DFT results

crystal & space group & system & method & result \\
\hline
Sc2Te2Se & Cc & +4.5% shear strain between [010] and [001] & MS1 & strain-induced change in total energy 6.201 meV per atom; σ_shear 1.560 GPa \\
NaCsSeF6 & P312 & -2% biaxial strain in the (0001) plane & r2SCAN & strain-induced change in total energy 1.980 meV per atom; mean in-plane stress σ∥ (positive = tensile) -0.797 GPa \\
2H-SiC & P63mc & -3% uniaxial strain along [0001] & GFN1-xTB (tight binding) & strain-induced change in total energy 14.63 meV per atom; uniaxial stress σ (positive in tension) -13.84 GPa \\
TlAsF6 & R-3 & +3% biaxial strain in the (11-20) plane & PBEsol & strain-induced change in total energy 2.188 meV per atom; mean in-plane stress σ∥ (positive = tensile) 0.661 GPa \\
In2Sc3Y2N7 & R3m & -1.5% biaxial strain in the (0001) plane & r2SCAN+D3(BJ) & strain-induced change in total energy 8.015 meV per atom; mean in-plane stress σ∥ (positive = tensile) -7.003 GPa \\
AlIn4PAs4 & R3m & -1% uniaxial strain along [11-20] & PET-OMat-S (machine-learned potential) & strain-induced change in total energy 0.659 meV per atom; uniaxial stress σ (positive in tension) -0.766 GPa \\
Zn2Hg2Se3Te & Cm & +2.4% biaxial strain in the (001) plane & PET-MAD-S 1.6 (machine-learned potential) & strain-induced change in total energy 6.182 meV per atom; mean in-plane stress σ∥ (positive = tensile) 1.518 GPa \\
SnCuLa3Se7 & P63 & +2.4% biaxial strain in the (0001) plane, other dimensions held & PBEsol & strain-induced change in total energy 10.99 meV per atom; mean in-plane stress σ∥ (positive = tensile) 2.741 GPa \\
Sr2CN2F2 & P-3m1 & -0.5% uniaxial strain along [1-100] & r2SCAN & strain-induced change in total energy 0.091 meV per atom; uniaxial stress σ (positive in tension) -0.352 GPa \\
n = 2 Ruddlesden–Popper Ti2Sr3O7 & - & +1.6% biaxial strain in the (001) plane, other dimensions held & LDA & strain-induced change in total energy 7.133 meV per atom; mean in-plane stress σ∥ (positive = tensile) 5.905 GPa \\
GaIn3As4 & P-4m2 & +0.75% biaxial strain in the (110) plane & PBEsol & strain-induced change in total energy 0.648 meV per atom; mean in-plane stress σ∥ (positive = tensile) 0.549 GPa \\
cinnabar CdTe & P3121 & +1.2% biaxial strain in the (10-10) plane & r2SCAN & strain-induced change in total energy 1.772 meV per atom; mean in-plane stress σ∥ (positive = tensile) 0.853 GPa \\